orthorhombic B8N7P (Fmm2); vdW-DF-cx; mean electron effective mass: 0.42 m_e
LiAgTe (F-43m); PBE+D3(BJ); formation energy: -0.52 eV/atom
tetragonal Mn3S2Se (I-4m2), spin polarisation off; PBEsol; volume: 15.8 Å³/atom
MgCu2-type SrAl2; MACE-MPA-0 (machine-learned potential); formation energy: -0.26 eV/atom
trigonal ordered CuIn0.5Ga0.5O2 (P-3m1); PBEsol+U; elastic constant C33: 380.0 GPa; elastic constant C44: 12.48 GPa; Poisson's ratio (Hill average): 0.385; longitudinal speed of sound in a polycrystal: 5.466 km/s; transverse speed of sound in a polycrystal: 2.363 km/s; elastic Debye temperature: 342.2 K
tetragonal In5GaBi6 (P-4m2), biaxially strained by +0.75% in the (100) plane; PBEsol; lattice constant c: 14.57 Å; density: 9.145 g/cm³; mean distance to the nearest neighbour: 3.075 Å; shortest distance from Ga to its first shell of neighbours: 3.027 Å; longest distance from Ga to its first shell of neighbours: 3.047 Å; strain normal to the (100) plane: -0.697 %
heazlewoodite-type Ni3Se2, biaxially strained by -0.5% in the (0001) plane; PBEsol; lattice constant a: 5.912 Å; lattice constant c: 7.149 Å; density: 7.689 g/cm³; mean distance to the nearest neighbour: 2.328 Å; shortest distance from Se to its first shell of neighbours: 2.328 Å; longest distance from Se to its first shell of neighbours: 2.366 Å; vs lab value: unstrained Ni3Se2 (rhombohedral, R32): density = 7.287 g/cm³ (X-ray density); unstrained Ni3Se2 (α, heazlewoodite type, R32): a = 6.03 Å (X-ray diffraction)
CsSnF3 (Pm-3m); PBEsol; density: 4.900 g/cm³; mean distance to the nearest neighbour: 2.551 Å; lattice constant a: 4.711 Å; mean distance from the Sn site to its 6 nearest neighbours: 2.356 Å
rock-salt TiN, biaxially strained by -2% in the (001) plane; PBE; density: 5.523 g/cm³; mean distance to the nearest neighbour: 2.083 Å; shortest distance from N to its first shell of neighbours: 2.083 Å; longest distance from N to its first shell of neighbours: 2.144 Å; strain normal to the (001) plane: 0.844 %; vs lab value: unstrained TiN (NaCl type, Fm-3m): density = 5.44 g/cm³
VPtSe4 (C2/m); PBE+D3(BJ); volume: 20.0 Å³/atom
trigonal Ni3Ag2Cu3Pd4 (P3m1); MACE-MPA-0 (machine-learned potential); formation energy: 0.06 eV/atom
trigonal ordered Hf1.5Zr0.5NbN3 (P3m1), biaxially strained by +2.4% in the (0001) plane; PBE; volume: 11.7 Å³/atom